formula  case  method  remark  result
amorphous In-Zn oxide (In:Zn = 1:5)  Zn atom (bonded to 4 O; 3.78 Å from the defect) at an O vacancy with one H 2.6 Å away (charge +1; as H on metal; the missing O was bonded to 1 In and 3 Zn; the metals nearest to the vacant site are Zn at 2.4 Å, Zn at 2.6 Å, Zn at 2.7 Å, In at 2.9 Å and Zn at 3.1 Å)  LAK on r2SCAN geometries  such values missed their lab check; a learned potential made the glass; includes a lasting rearrangement of the glass; the sign means little, as η is near 1  zinc-67 quadrupolar coupling C_Q -26.2 MHz
amorphous Ga-Zn mixed oxide with a molar Ga-to-Zn ratio of 1:2  Zn atom (bonded to 4 O; 2.80 Å from the defect) at interstitial H (charge -1; as a hydroxyl; nearest metals Ga at 2.4 Å, Ga at 2.5 Å, Zn at 2.8 Å, Ga at 2.8 Å and Zn at 3.3 Å)  LAK on r2SCAN geometries  such values missed their lab check; a learned potential made the glass; it may ionize in a larger cell; metals trap two of the electrons, and in HSE06 such forms are almost never as stable as charge +1; includes a lasting rearrangement of the glass  zinc-67 quadrupolar coupling C_Q -22.4 MHz
amorphous Ga-Zn oxide (Ga:Zn = 1:5)  Zn atom (bonded to 4 O; 3.34 Å from the defect) at interstitial H (charge +1; as a hydroxyl; nearest metals Zn at 2.5 Å, Zn at 2.6 Å, Zn at 2.6 Å, Zn at 2.7 Å and Zn at 2.7 Å)  LAK on r2SCAN geometries  such values missed their lab check; a learned potential made the glass; includes a lasting rearrangement of the glass; the sign means little, as η is near 1  zinc-67 quadrupolar coupling C_Q -17.9 MHz
amorphous In-Zn mixed oxide with a molar In-to-Zn ratio of 1:3  Zn atom (bonded to 4 O; 3.40 Å from the defect) at an O vacancy (charge 0; the missing O was bonded to 1 In and 3 Zn; nearest metals Zn at 1.6 Å, Zn at 1.8 Å, Zn at 1.8 Å, In at 2.6 Å and Zn at 3.1 Å)  DFT-r2SCAN  such values missed their lab check; a learned potential made the glass  zinc-67 quadrupolar coupling C_Q -12.7 MHz; asymmetry parameter of the nuclear quadrupole interaction 0.56